First-principles data

Task: estimate the PBE result for the N2 Ta1 W1 (11-20) surface (P-6m2, #187) (d_slab = 4.4 Å).
Answer: surface energy 2.4 J/m^2

Task: estimate the PBE result for the orthorhombic nickel monogermanide (001) surface (Pnma, #62) (d_slab = 5.8 Å).
Answer: surface energy 1.3 J/m^2

Q: What does PBEsol give for a neutral Sr vacancy defect in Ba1 Ge1 O6 Sr1 Zr1 (F-43m, #216) (40-atom supercell, referenced to the pure elements)?
A: The E_f is 8.6 eV.

Q: What does PBEsol give for chromium monoboride (Cmcm, #63)?
A: The density of states within about 0.4 eV of the Fermi energy is 0.683 states/eV per atom.